DFT results

[RPBE against the same structure] Y2O3 (yttrium oxide) (#167), compare: structure: RPBE energy relative to the lower-energy structure reported for its trial = 53 meV/atom
[RPBE against the same structure] GdO(OH) (gadolinium oxyhydroxide) (#31), compare: structure: RPBE energy relative to the lower-energy structure reported for its trial = 36 meV/atom